{"formula": "amorphous In-Ga-Zn oxide (In:Ga:Zn = 3:1:1)", "case": "Ga atom (bonded to 4 O at 1.80 to 1.86 Å), defect-free, quenched sample 1", "xc": "r²SCAN with semicore states", "remark": "such values missed their lab check; a learned potential made the glass", "⁷¹Ga quadrupole coupling constant (C_Q) [MHz]": -15.4}
{"formula": "TaN", "sg": "P-6m2", "case": "randomly placed Al atoms on Ta sites, 2.9 per 100 lattice sites, or 6% of the Ta sites, atoms at rest, averaged over directions", "xc": "PBEsol + Kubo-Greenwood", "remark": "not checked against measurements; over 15% unsure, as the sampled cells differ; unreliable and perhaps mostly an artifact, as the method gives even the perfect crystal a sizable resistivity; the host has few or slow carriers, so it may be off severalfold", "ρ_res [μΩ cm]": 404, "ρ_res/c (c = defect concentration) [μΩ cm per % of sites]": 140}
{"formula": "single-silanol-terminated (101) surface of α-cristobalite SiO₂ with a hydroxyl density of 4.9 nm⁻²", "case": "etch step (*O)3SiH + HF(g) + H2O(g) → (*O)2SiHF + *OH + H2O(g) (HF breaking the Si-O back bond, with H2O as the proton's relay), 1.63 nm² surface cell", "xc": "r²SCAN+rVV10", "remark": "this method missed its lab check on barriers; a better way to the gas may need less", "effective activation energy Ea,eff (largest rise from any state to any subsequent state, desorption included) [eV]": 1.34}
{"formula": "gas-phase reaction W(OMe)6 + H2O → W(OH)(OMe)5 + MeOH", "xc": "transition-state theory on CCSD(T)//PBE0-D3(BJ)", "remark": "not checked against measurements; the barrier from the reactants' complex may be much higher", "log10 of the pseudo-first-order rate constant in s⁻¹ at 100 Pa of co-reactant and 200 °C": -6.2, "log10 of the pseudo-first-order rate constant in s⁻¹ at 100 Pa of co-reactant and 300 °C": -4.9, "log10 of the pseudo-first-order rate constant in s⁻¹ at 100 Pa of co-reactant and 400 °C": -4.0}
{"formula": "elementary step CH₃CH₂CH₂* → CH₃CHCH₂* + H* at the Al/Ir-terminated (110) surface of IrAl", "xc": "optB88-vdW//rev-vdW-DF2", "remark": "not checked against measurements", "reaction energy with each species adsorbed separately [eV]": -0.50}
{"formula": "Al₂Cu", "sg": "I4/mcm, #140", "case": "molybdenum diffusion via vacancies, replacing aluminum, with an aluminum-site vacancy as its partner", "xc": "optB86b-vdW on r²SCAN geometries", "remark": "the same calculation in r2SCAN missed its lab check", "activation energy of diffusion at a fixed vacancy concentration [eV]": 0.79}
{"formula": "dissociation step *BH₂N(CH₃)₂ → *N(CH₃)₂ + *BH₂ on the (321) facet of Mo", "xc": "rev-vdW-DF2", "remark": "this method missed its lab check", "barrier height from the adsorbed reactant to the transition state [eV]": 0.92, "ETS relative to the gas-phase reactant [eV]": -1.43}
{"formula": "regular Al-O bond near the a-Al₂O₃/a-InGaZn₄O₇ interface", "case": "1.3 Å into the amorphous Al2O3 from interface 2, total charge 0, reaction: Al-O + H2 → Al-H + H-O", "xc": "DFT (r2SCAN)", "remark": "one path at one site in one model; not checked against measurements", "initial-state energy, EIS, with the lone neutral site and H₂ in the gas phase as the energy zero [eV]": 0.49, "relative energy of the final state (zero: separated neutral site and H₂ gas molecule) [eV]": 2.52}
{"formula": "Ni", "sg": "Fm-3m", "case": "Co on Ni's site at the 1/2⟨110⟩ edge dislocation, Burgers vector 1/2⟨110⟩, line along ⟨112⟩, glide plane (111), one defect per 8.7 Å of line", "xc": "RPBE", "nearest-neighbor distance of Co in the bulk [Å]": 2.51, "Löwdin charge of Co in the bulk [e]": 0.27, "Hirshfeld magnetic moment of Co in the bulk [Bohr magnetons]": 1.79}
{"formula": "the gas-phase ligand exchange Rh(acac)(cod) + Al(CH3)3 → Rh(CH3)(cod) + Al(acac)(CH3)2", "case": "acac: acetylacetonate, cod: 1,5-cyclooctadiene", "xc": "r²SCAN-D4//ωB97X-D3(BJ)", "remark": "not checked against measurements; one step's saddle wasn't found in DFT", "enthalpy of the singlet transition state for step 2 of 2 relative to the separated reactants at 298 K [kJ mol⁻¹]": -81.1}
{"formula": "fluorine interstitial (F_i) in amorphous In-Zn oxide with In:Zn = 5:1", "case": "fluoride site in the -1 state, F–cation distances 2.17 Å (In), 2.27 Å (Zn), 2.35 Å (Zn), EF at the CB edge, vs. ½F₂", "xc": "DFT (r2SCAN)", "remark": "a learned potential made the glass; not checked against measurements; one site in one model", "defect formation energy, q = -1 [eV]": -2.47}
{"formula": "the gas-phase dissociation Ir(O)H⁺ → IrO + H⁺", "xc": "ωB97M-V//ωB97X-D3(BJ)", "remark": "not checked against measurements; a ground state's spin is unsure", "0 K dissociation energy [eV]": 7.08}